Relaxed structures from a DFT study of the etch step *SbH2 + *SbH → *Sb + SbH3(g) (SbH3 forming from SbH2 and a neighbouring SbH; once the site has reacted with 3 HCl) on bare GaSb(110)

They can include metastable forms, forms that only their symmetry keeps from distorting, and reference structures, such as a clean host or a free molecule. Many lattices were held, and may come from another functional. Learned potentials proposed many of the starting structures, and made any amorphous part.

A slab (30 Ga and 30 Sb atoms), relaxed in r2SCAN+rVV10 with the first 24 atoms held:
60
Lattice="12.9496 0 0 0 12.209 0 0 0 22.5" pbc="T T F"
Sb 2.157 4.775 6.002
Sb 6.475 4.777 6
Sb 10.793 4.775 6.002
Sb 2.159 10.876 6
Sb 6.475 10.875 6
Sb 10.791 10.876 6
Ga 0 3.484 6.759
Ga 4.317 3.487 6.758
Ga 8.633 3.487 6.758
Ga 0 9.585 6.756
Ga 4.316 9.586 6.758
Ga 8.633 9.586 6.758
Sb 0 1.48 8.437
Sb 4.318 1.482 8.436
Sb 8.632 1.482 8.436
Ga 2.156 6.043 8.356
Ga 6.475 6.041 8.355
Ga 10.794 6.043 8.356
Sb 0 7.59 8.443
Sb 4.316 7.584 8.438
Sb 8.634 7.584 8.438
Ga 2.16 12.147 8.351
Ga 6.475 12.145 8.352
Ga 10.789 12.147 8.351
Ga 4.315 3.04 10.585
Ga 8.63 3.038 10.589
Ga 12.948 3.037 10.588
Sb 2.156 4.585 10.597
Sb 6.473 4.586 10.599
Sb 10.79 4.583 10.597
Ga 0.001 9.146 10.599
Ga 4.314 9.145 10.588
Ga 8.632 9.147 10.584
Sb 2.158 10.692 10.596
Sb 6.473 10.689 10.594
Sb 10.791 10.691 10.596
Sb 0 1.487 12.744
Sb 4.316 1.485 12.741
Sb 8.629 1.485 12.744
Sb 4.312 7.598 12.749
Sb 8.63 7.595 12.741
Ga 2.157 6.046 12.838
Ga 10.787 6.047 12.835
Ga 6.471 6.052 12.839
Sb 12.947 7.593 12.753
Ga 2.156 12.149 12.84
Ga 6.473 12.143 12.839
Ga 10.79 12.154 12.836
Ga 4.316 3.495 14.418
Ga 8.631 3.496 14.418
Ga 12.947 3.498 14.417
Ga 4.305 9.598 14.442
Ga 8.627 9.603 14.417
Ga 12.937 9.603 14.432
Sb 2.157 4.779 15.194
Sb 6.473 4.783 15.194
Sb 10.788 4.784 15.193
Sb 2.147 10.892 15.203
Sb 6.47 10.886 15.2
Sb 10.78 10.894 15.197

A slab (1 Cl, 30 Ga, 1 H and 30 Sb atoms), relaxed in r2SCAN+rVV10 with the first 24 atoms held:
62
Lattice="12.9496 0 0 0 12.209 0 0 0 22.5" pbc="T T F"
Sb 2.157 4.775 6.002
Sb 6.475 4.777 6
Sb 10.793 4.775 6.002
Sb 2.159 10.876 6
Sb 6.475 10.875 6
Sb 10.791 10.876 6
Ga 0 3.484 6.759
Ga 4.317 3.487 6.758
Ga 8.633 3.487 6.758
Ga 0 9.585 6.756
Ga 4.316 9.586 6.758
Ga 8.633 9.586 6.758
Sb 0 1.48 8.437
Sb 4.318 1.482 8.436
Sb 8.632 1.482 8.436
Ga 2.156 6.043 8.356
Ga 6.475 6.041 8.355
Ga 10.794 6.043 8.356
Sb 0 7.59 8.443
Sb 4.316 7.584 8.438
Sb 8.634 7.584 8.438
Ga 2.16 12.147 8.351
Ga 6.475 12.145 8.352
Ga 10.789 12.147 8.351
Ga 0.009 3.027 10.602
Ga 4.296 3.021 10.603
Ga 8.64 3.044 10.58
Sb 2.158 4.584 10.597
Sb 6.463 4.561 10.562
Sb 10.8 4.576 10.599
Ga 0.002 9.124 10.604
Ga 4.309 9.151 10.591
Ga 8.636 9.153 10.587
Sb 2.146 10.69 10.598
Sb 6.471 10.697 10.608
Sb 10.805 10.683 10.589
Sb 8.636 1.446 12.711
Ga 6.466 6.114 12.711
Sb 8.648 7.596 12.748
Sb 0.012 1.495 12.772
Sb 4.291 1.523 12.769
Ga 10.793 6.033 12.839
Sb 0.01 7.567 12.755
Sb 4.287 7.609 12.761
Ga 2.171 12.143 12.844
Ga 10.813 12.139 12.825
Ga 2.162 6.006 12.86
Ga 6.421 12.156 12.862
Ga 8.834 3.379 14.439
Ga 0.005 9.593 14.41
Ga 8.618 9.612 14.419
Ga 0.041 3.499 14.47
Ga 4.311 9.618 14.457
Sb 6.44 4.438 14.783
Ga 4.085 3.066 14.911
Sb 2.154 4.826 15.244
Sb 10.838 4.809 15.24
Sb 2.139 10.894 15.212
Sb 6.477 10.9 15.224
Sb 10.792 10.879 15.181
H 6.622 5.52 16.095
Cl 4.283 1.761 16.674

A slab (2 Cl, 30 Ga, 2 H and 30 Sb atoms), relaxed in r2SCAN+rVV10 with the first 24 atoms held:
64
Lattice="12.9496 0 0 0 12.209 0 0 0 22.5" pbc="T T F"
Sb 2.157 4.775 6.002
Sb 6.475 4.777 6
Sb 10.793 4.775 6.002
Sb 2.159 10.876 6
Sb 6.475 10.875 6
Sb 10.791 10.876 6
Ga 0 3.484 6.759
Ga 4.317 3.487 6.758
Ga 8.633 3.487 6.758
Ga 0 9.585 6.756
Ga 4.316 9.586 6.758
Ga 8.633 9.586 6.758
Sb 0 1.48 8.437
Sb 4.318 1.482 8.436
Sb 8.632 1.482 8.436
Ga 2.156 6.043 8.356
Ga 6.475 6.041 8.355
Ga 10.794 6.043 8.356
Sb 0 7.59 8.443
Sb 4.316 7.584 8.438
Sb 8.634 7.584 8.438
Ga 2.16 12.147 8.351
Ga 6.475 12.145 8.352
Ga 10.789 12.147 8.351
Ga 0.013 3.001 10.614
Ga 4.306 3.011 10.607
Ga 8.654 3.035 10.597
Sb 2.162 4.559 10.583
Sb 6.474 4.551 10.559
Sb 10.811 4.558 10.585
Ga 0.001 9.12 10.606
Ga 4.308 9.175 10.572
Ga 8.638 9.15 10.596
Sb 2.138 10.693 10.59
Sb 6.48 10.709 10.623
Sb 10.807 10.681 10.586
Ga 6.473 6.2 12.629
Sb 8.637 1.468 12.725
Sb 0.008 7.534 12.732
Sb 4.26 7.625 12.724
Sb 0.008 1.475 12.787
Sb 4.308 1.486 12.759
Ga 2.161 5.98 12.832
Ga 10.808 5.975 12.832
Sb 8.691 7.599 12.762
Ga 2.176 12.126 12.845
Ga 10.793 12.116 12.838
Ga 6.463 12.139 12.91
Ga 0.018 9.548 14.392
Ga 4.32 9.608 14.446
Ga 0.038 3.492 14.476
Ga 8.638 9.607 14.46
Sb 6.122 4.658 14.767
Ga 9.259 2.829 14.872
Ga 3.979 2.978 14.904
H 7.703 3.968 15.065
Sb 2.146 4.827 15.23
Sb 10.871 4.83 15.245
Sb 2.141 10.864 15.204
Sb 10.832 10.852 15.196
Sb 6.478 10.874 15.261
H 6.208 5.707 16.114
Cl 4.267 1.738 16.683
Cl 8.819 1.663 16.656

A slab (3 Cl, 30 Ga, 3 H and 30 Sb atoms), relaxed in r2SCAN+rVV10 with the first 24 atoms held:
66
Lattice="12.9496 0 0 0 12.209 0 0 0 22.5" pbc="T T F"
Sb 2.157 4.775 6.002
Sb 6.475 4.777 6
Sb 10.793 4.775 6.002
Sb 2.159 10.876 6
Sb 6.475 10.875 6
Sb 10.791 10.876 6
Ga 0 3.484 6.759
Ga 4.317 3.487 6.758
Ga 8.633 3.487 6.758
Ga 0 9.585 6.756
Ga 4.316 9.586 6.758
Ga 8.633 9.586 6.758
Sb 0 1.48 8.437
Sb 4.318 1.482 8.436
Sb 8.632 1.482 8.436
Ga 2.156 6.043 8.356
Ga 6.475 6.041 8.355
Ga 10.794 6.043 8.356
Sb 0 7.59 8.443
Sb 4.316 7.584 8.438
Sb 8.634 7.584 8.438
Ga 2.16 12.147 8.351
Ga 6.475 12.145 8.352
Ga 10.789 12.147 8.351
Ga -0.001 2.994 10.616
Ga 4.316 3.006 10.621
Ga 8.665 3.029 10.607
Sb 2.158 4.545 10.559
Sb 6.481 4.544 10.558
Sb 10.814 4.566 10.587
Ga 8.641 9.143 10.591
Ga 12.94 9.127 10.61
Ga 4.309 9.199 10.56
Sb 2.13 10.701 10.599
Sb 6.493 10.708 10.617
Sb 10.795 10.684 10.586
Ga 6.488 6.221 12.602
Ga 2.153 6.1 12.7
Sb 4.287 7.651 12.715
Sb 4.309 1.434 12.75
Sb 8.639 1.487 12.753
Sb 12.926 1.504 12.782
Sb 8.714 7.595 12.759
Sb 12.914 7.571 12.766
Ga 10.798 12.122 12.832
Ga 10.808 5.933 12.87
Ga 2.116 12.134 12.861
Ga 6.486 12.126 12.904
Ga 0.005 9.6 14.435
Ga 4.31 9.624 14.445
Ga 8.647 9.607 14.451
Sb 2.094 4.47 14.791
Sb 6.141 4.708 14.77
Ga 9.241 2.831 14.934
Ga 4.19 2.882 14.931
Ga 12.78 3.057 14.932
H 7.71 4.074 15.182
Sb 2.149 10.89 15.232
Sb 10.804 10.889 15.213
Sb 10.851 4.833 15.281
Sb 6.483 10.862 15.253
H 6.071 5.748 16.123
H 2.182 5.484 16.163
Cl 8.714 1.644 16.672
Cl 0.001 1.721 16.663
Cl 4.374 1.782 16.784

A slab (3 Cl, 30 Ga, 3 H and 30 Sb atoms), relaxed in r2SCAN+rVV10 with the first 24 atoms held:
66
Lattice="12.9496 0 0 0 12.209 0 0 0 22.5" pbc="T T F"
Sb 2.157 4.775 6.002
Sb 6.475 4.777 6
Sb 10.793 4.775 6.002
Sb 2.159 10.876 6
Sb 6.475 10.875 6
Sb 10.791 10.876 6
Ga 0 3.484 6.759
Ga 4.317 3.487 6.758
Ga 8.633 3.487 6.758
Ga 0 9.585 6.756
Ga 4.316 9.586 6.758
Ga 8.633 9.586 6.758
Sb 0 1.48 8.437
Sb 4.318 1.482 8.436
Sb 8.632 1.482 8.436
Ga 2.156 6.043 8.356
Ga 6.475 6.041 8.355
Ga 10.794 6.043 8.356
Sb 0 7.59 8.443
Sb 4.316 7.584 8.438
Sb 8.634 7.584 8.438
Ga 2.16 12.147 8.351
Ga 6.475 12.145 8.352
Ga 10.789 12.147 8.351
Ga 4.308 3.004 10.621
Ga 8.655 3.022 10.609
Ga 12.932 2.999 10.614
Sb 2.148 4.543 10.558
Sb 6.474 4.543 10.556
Sb 10.798 4.57 10.59
Ga 8.645 9.134 10.597
Ga 12.941 9.123 10.605
Ga 4.301 9.199 10.56
Sb 2.124 10.703 10.599
Sb 6.494 10.696 10.612
Sb 10.796 10.681 10.586
Ga 6.473 6.227 12.594
Sb 4.311 1.423 12.744
Ga 2.143 6.098 12.698
Sb 4.272 7.658 12.72
Sb 8.643 1.477 12.751
Sb 12.926 1.515 12.784
Sb 8.7 7.598 12.768
Sb 12.906 7.575 12.766
Ga 10.809 12.123 12.83
Ga 10.795 5.941 12.868
Ga 2.11 12.132 12.863
Ga 6.492 12.11 12.894
Ga 12.944 9.606 14.433
Ga 4.298 9.633 14.453
Ga 8.636 9.613 14.452
Sb 2.082 4.464 14.786
Sb 6.125 4.701 14.754
Ga 9.239 2.829 14.928
Ga 4.177 2.87 14.923
Ga 12.758 3.068 14.934
H 7.695 4.052 15.134
Sb 2.136 10.894 15.238
Sb 10.795 10.895 15.214
Sb 10.832 4.844 15.28
Sb 6.473 10.867 15.259
H 6.078 5.723 16.121
H 2.186 5.476 16.159
Cl 8.71 1.659 16.676
Cl 12.93 1.725 16.66
Cl 4.361 1.787 16.789

A slab (3 Cl, 30 Ga, 3 H and 30 Sb atoms), relaxed in r2SCAN+rVV10 with the first 24 atoms held:
66
Lattice="12.9496 0 0 0 12.209 0 0 0 22.5" pbc="T T F"
Sb 2.157 4.775 6.002
Sb 6.475 4.777 6
Sb 10.793 4.775 6.002
Sb 2.159 10.876 6
Sb 6.475 10.875 6
Sb 10.791 10.876 6
Ga 0 3.484 6.759
Ga 4.317 3.487 6.758
Ga 8.633 3.487 6.758
Ga 0 9.585 6.756
Ga 4.316 9.586 6.758
Ga 8.633 9.586 6.758
Sb 0 1.48 8.437
Sb 4.318 1.482 8.436
Sb 8.632 1.482 8.436
Ga 2.156 6.043 8.356
Ga 6.475 6.041 8.355
Ga 10.794 6.043 8.356
Sb 0 7.59 8.443
Sb 4.316 7.584 8.438
Sb 8.634 7.584 8.438
Ga 2.16 12.147 8.351
Ga 6.475 12.145 8.352
Ga 10.789 12.147 8.351
Sb 2.167 4.519 10.483
Ga 4.338 2.99 10.625
Ga 8.643 3.004 10.613
Ga 12.94 3.041 10.562
Sb 6.474 4.562 10.624
Sb 10.775 4.575 10.607
Ga 12.916 9.095 10.627
Ga 4.253 9.153 10.568
Ga 8.63 9.16 10.614
Sb 2.105 10.686 10.585
Sb 6.452 10.667 10.599
Sb 10.833 10.736 10.648
Sb 4.441 1.413 12.745
Sb 8.731 1.462 12.734
Ga 1.943 5.947 12.673
Ga 6.327 6.195 12.737
Sb 4.094 7.594 12.713
Sb 0.235 1.668 12.798
Sb 12.798 7.534 12.799
Sb 8.563 7.611 12.779
Ga 2.252 12.125 12.824
Ga 10.65 5.953 12.899
Ga 6.612 12.074 12.861
Ga 10.896 -0.001 12.954
Sb 1.523 3.834 14.374
Ga 4.259 9.592 14.436
Ga 12.927 9.59 14.436
Ga 8.606 9.636 14.459
H 7.007 3.376 14.754
Ga 3.964 2.831 14.909
Ga 8.519 2.913 14.905
Sb 5.49 5.032 15.052
Sb 2.116 10.902 15.205
Sb 6.427 10.867 15.244
Sb 10.149 4.972 15.309
Sb 10.801 10.884 15.264
Ga 12.201 3.477 15.645
H 4.391 6.281 15.564
H 6.404 5.051 16.486
Cl 8.689 1.569 16.631
Cl 4.132 1.746 16.777
Cl 12.479 1.822 16.988

A slab (3 Cl, 30 Ga and 29 Sb atoms), relaxed in r2SCAN+rVV10 with the first 24 atoms held:
62
Lattice="12.9496 0 0 0 12.209 0 0 0 22.5" pbc="T T F"
Sb 2.157 4.775 6.002
Sb 6.475 4.777 6
Sb 10.793 4.775 6.002
Sb 2.159 10.876 6
Sb 6.475 10.875 6
Sb 10.791 10.876 6
Ga 0 3.484 6.759
Ga 4.317 3.487 6.758
Ga 8.633 3.487 6.758
Ga 0 9.585 6.756
Ga 4.316 9.586 6.758
Ga 8.633 9.586 6.758
Sb 0 1.48 8.437
Sb 4.318 1.482 8.436
Sb 8.632 1.482 8.436
Ga 2.156 6.043 8.356
Ga 6.475 6.041 8.355
Ga 10.794 6.043 8.356
Sb 0 7.59 8.443
Sb 4.316 7.584 8.438
Sb 8.634 7.584 8.438
Ga 2.16 12.147 8.351
Ga 6.475 12.145 8.352
Ga 10.789 12.147 8.351
Sb 6.484 4.515 10.531
Ga 0.002 2.998 10.612
Ga 4.287 3.031 10.584
Ga 8.685 3.02 10.601
Sb 2.138 4.578 10.592
Sb 10.817 4.577 10.588
Ga -0.001 9.131 10.612
Ga 8.63 9.117 10.629
Ga 4.31 9.171 10.578
Sb 2.145 10.702 10.602
Sb 6.485 10.702 10.62
Sb 10.794 10.678 10.601
Ga 6.407 6.19 12.554
Sb 4.34 1.426 12.709
Sb 8.685 1.488 12.743
Sb 4.228 7.624 12.738
Sb 0.01 1.566 12.806
Ga 2.111 6.026 12.838
Sb 8.661 7.541 12.803
Sb 12.908 7.585 12.773
Ga 10.858 12.144 12.839
Ga 10.804 5.945 12.873
Ga 6.549 12.132 12.906
Ga 2.106 12.156 12.857
Ga 4.005 3.447 14.304
Cl 6.134 4.589 14.4
Ga 4.3 9.612 14.446
Ga 8.632 9.586 14.457
Ga 12.936 9.609 14.455
Ga 9.162 2.948 14.873
Ga 0.027 3.207 14.913
Sb 2.151 10.899 15.221
Sb 6.469 10.862 15.247
Sb 10.778 10.902 15.214
Sb 10.873 4.845 15.267
Sb 2.112 4.884 15.252
Cl 0.038 1.769 16.6
Cl 8.11 2.108 16.57

A slab (3 Cl, 30 Ga and 29 Sb atoms), relaxed in r2SCAN+rVV10 with the first 24 atoms held:
62
Lattice="12.9496 0 0 0 12.209 0 0 0 22.5" pbc="T T F"
Sb 2.157 4.775 6.002
Sb 6.475 4.777 6
Sb 10.793 4.775 6.002
Sb 2.159 10.876 6
Sb 6.475 10.875 6.001
Sb 10.791 10.876 6
Ga 0 3.484 6.759
Ga 4.317 3.487 6.758
Ga 8.633 3.487 6.758
Ga 0 9.585 6.756
Ga 4.316 9.586 6.758
Ga 8.633 9.586 6.758
Sb 0 1.48 8.437
Sb 4.318 1.482 8.436
Sb 8.632 1.482 8.436
Ga 2.156 6.043 8.356
Ga 6.475 6.041 8.355
Ga 10.794 6.043 8.356
Sb 0 7.59 8.443
Sb 4.316 7.584 8.438
Sb 8.634 7.584 8.438
Ga 2.16 12.147 8.35
Ga 6.475 12.145 8.352
Ga 10.789 12.147 8.35
Sb 6.479 4.521 10.531
Ga 0 3 10.609
Ga 4.282 3.037 10.58
Ga 8.68 3.034 10.593
Sb 2.134 4.581 10.592
Sb 10.817 4.581 10.589
Ga 0 9.128 10.613
Ga 8.632 9.114 10.631
Ga 4.309 9.171 10.578
Sb 2.144 10.703 10.602
Sb 6.487 10.698 10.615
Sb 10.795 10.676 10.597
Ga 6.412 6.194 12.557
Sb 4.337 1.43 12.703
Sb 8.684 1.498 12.733
Sb 4.228 7.62 12.734
Sb 0.008 1.572 12.804
Ga 2.11 6.024 12.841
Sb 8.665 7.545 12.81
Sb 12.907 7.582 12.774
Ga 10.854 12.153 12.823
Ga 10.805 5.94 12.88
Ga 6.548 12.139 12.886
Ga 2.103 12.162 12.853
Ga 4.008 3.448 14.303
Cl 6.139 4.581 14.397
Ga 4.302 9.616 14.426
Ga 8.635 9.606 14.447
Ga 12.936 9.613 14.444
Ga 9.176 2.931 14.878
Ga 0.032 3.206 14.916
Sb 2.153 10.898 15.211
Sb 6.466 10.873 15.229
Sb 10.783 10.914 15.202
Sb 10.874 4.839 15.273
Sb 2.116 4.883 15.255
Cl 0.045 1.765 16.6
Cl 8.154 2.057 16.575

A slab (3 Cl, 30 Ga and 29 Sb atoms), relaxed in r2SCAN+rVV10 with the first 24 atoms held:
62
Lattice="12.9496 0 0 0 12.209 0 0 0 22.5" pbc="T T F"
Sb 2.157 4.775 6.002
Sb 6.475 4.777 6
Sb 10.793 4.775 6.002
Sb 2.159 10.876 6
Sb 6.475 10.875 6
Sb 10.791 10.876 6
Ga 0 3.484 6.759
Ga 4.317 3.487 6.758
Ga 8.633 3.487 6.758
Ga 0 9.585 6.756
Ga 4.316 9.586 6.758
Ga 8.633 9.586 6.758
Sb 0 1.48 8.437
Sb 4.318 1.482 8.436
Sb 8.632 1.482 8.436
Ga 2.156 6.043 8.356
Ga 6.475 6.041 8.355
Ga 10.794 6.043 8.356
Sb 0 7.59 8.443
Sb 4.316 7.584 8.438
Sb 8.634 7.584 8.438
Ga 2.16 12.147 8.351
Ga 6.475 12.145 8.352
Ga 10.789 12.147 8.351
Sb 6.48 4.529 10.538
Ga 4.287 3.036 10.586
Ga 8.657 3.016 10.591
Ga 12.945 3.013 10.611
Sb 2.142 4.577 10.592
Sb 10.798 4.574 10.587
Ga 4.326 9.119 10.628
Ga -0.001 9.155 10.585
Ga 8.625 9.153 10.595
Sb 2.163 10.683 10.596
Sb 6.467 10.701 10.621
Sb 10.791 10.698 10.597
Ga 6.527 6.107 12.649
Sb 4.323 1.487 12.715
Sb 8.622 1.502 12.734
Sb 0.009 7.598 12.728
Sb 12.941 1.502 12.792
Ga 2.136 6.018 12.834
Ga 10.825 6.026 12.82
Sb 4.31 7.553 12.806
Sb 8.688 7.605 12.767
Ga 2.158 12.145 12.835
Ga 10.775 12.154 12.847
Ga 6.482 12.141 12.897
Cl 6.64 4.57 14.444
Ga 12.947 9.603 14.41
Ga 12.894 3.524 14.485
Ga 4.336 9.602 14.458
Ga 8.625 9.613 14.462
Ga 3.823 2.963 14.812
Ga 8.856 3.147 14.769
Sb 2.094 4.864 15.233
Sb 10.769 4.883 15.215
Sb 2.157 10.882 15.192
Sb 10.799 10.894 15.206
Sb 6.476 10.899 15.261
Cl 4.503 1.982 16.612
Cl 8.225 2.127 16.579

A slab (3 Cl, 30 Ga and 29 Sb atoms), relaxed in r2SCAN+rVV10 with the first 24 atoms held:
62
Lattice="12.9496 0 0 0 12.209 0 0 0 22.5" pbc="T T F"
Sb 2.157 4.775 6.002
Sb 6.475 4.777 6
Sb 10.793 4.775 6.002
Sb 2.159 10.876 6
Sb 6.475 10.875 6
Sb 10.791 10.876 6
Ga 0 3.484 6.759
Ga 4.317 3.487 6.758
Ga 8.633 3.487 6.758
Ga 0 9.585 6.756
Ga 4.316 9.586 6.758
Ga 8.633 9.586 6.758
Sb 0 1.48 8.437
Sb 4.318 1.482 8.436
Sb 8.632 1.482 8.436
Ga 2.156 6.043 8.356
Ga 6.475 6.041 8.355
Ga 10.794 6.043 8.356
Sb 0 7.59 8.443
Sb 4.316 7.584 8.438
Sb 8.634 7.584 8.438
Ga 2.16 12.147 8.351
Ga 6.475 12.145 8.352
Ga 10.789 12.147 8.351
Sb 6.468 4.514 10.53
Ga 4.265 3.026 10.595
Ga 8.663 3.025 10.59
Ga 12.947 2.998 10.611
Sb 2.131 4.579 10.589
Sb 10.81 4.576 10.592
Ga 0.002 9.133 10.611
Ga 4.317 9.119 10.629
Ga 8.638 9.17 10.576
Sb 2.156 10.681 10.601
Sb 6.464 10.702 10.619
Sb 10.805 10.702 10.601
Ga 6.535 6.191 12.552
Sb 8.611 1.424 12.715
Sb 4.266 1.496 12.741
Sb 8.718 7.618 12.73
Sb 12.941 1.569 12.807
Ga 10.838 6.025 12.837
Sb 4.282 7.543 12.803
Sb 0.037 7.588 12.774
Ga 2.095 12.149 12.838
Ga 2.139 5.946 12.877
Ga 6.398 12.133 12.902
Ga 10.849 12.155 12.857
Ga 8.942 3.446 14.312
Cl 6.814 4.588 14.399
Ga 8.637 9.611 14.424
Ga 4.308 9.591 14.454
Ga 12.948 9.611 14.458
Ga 3.801 2.958 14.873
Ga 12.921 3.208 14.916
Sb 2.163 10.903 15.211
Sb 6.475 10.861 15.24
Sb 10.783 10.898 15.219
Sb 2.079 4.846 15.271
Sb 10.836 4.887 15.253
Cl 12.904 1.768 16.6
Cl 4.848 2.106 16.567

A slab (3 Cl, 30 Ga and 29 Sb atoms), relaxed in r2SCAN+rVV10 with the first 24 atoms held:
62
Lattice="12.9496 0 0 0 12.209 0 0 0 22.5" pbc="T T F"
Sb 2.157 4.775 6.002
Sb 6.475 4.777 6
Sb 10.793 4.775 6.002
Sb 2.159 10.876 6
Sb 6.475 10.875 6
Sb 10.791 10.876 6
Ga 0 3.484 6.759
Ga 4.317 3.487 6.758
Ga 8.633 3.487 6.758
Ga 0 9.585 6.756
Ga 4.316 9.586 6.758
Ga 8.633 9.586 6.758
Sb 0 1.48 8.437
Sb 4.318 1.482 8.436
Sb 8.632 1.482 8.436
Ga 2.156 6.043 8.356
Ga 6.475 6.041 8.355
Ga 10.794 6.043 8.356
Sb 0 7.59 8.443
Sb 4.316 7.584 8.438
Sb 8.634 7.584 8.438
Ga 2.16 12.147 8.351
Ga 6.475 12.145 8.352
Ga 10.789 12.147 8.351
Sb 2.154 4.531 10.498
Sb 6.481 4.559 10.548
Ga 4.309 3.035 10.551
Ga 8.646 3.02 10.611
Ga 12.932 3.016 10.592
Sb 10.791 4.565 10.592
Ga 8.616 9.144 10.636
Ga 4.318 9.194 10.564
Sb 10.821 10.637 10.605
Sb 2.142 10.697 10.601
Ga 0.043 9.042 10.686
Sb 6.457 10.778 10.667
Sb 12.931 1.459 12.725
Ga 6.527 6.124 12.695
Sb 4.345 7.605 12.681
Sb 8.652 1.535 12.801
Sb 4.179 1.697 12.813
Ga 2.384 5.795 12.794
Sb 0.157 7.358 12.817
Sb 8.727 7.553 12.794
Ga 10.764 12.091 12.842
Ga 10.855 5.928 12.879
Ga 2.154 12.143 12.858
Ga 6.441 0.074 12.977
Ga 5.606 4.577 14.342
Ga 0.089 9.469 14.368
Ga 4.352 9.596 14.389
Ga 8.677 9.611 14.43
Sb 3.083 3.797 14.574
Ga 12.565 2.895 14.893
Ga 9.103 2.879 15.048
Sb 2.189 10.843 15.188
Sb 10.905 10.783 15.172
Sb 6.491 10.869 15.234
Sb 10.857 4.843 15.294
Cl 6.893 3.495 15.908
Cl 9.368 1.412 16.649
Cl 0.243 1.822 16.664
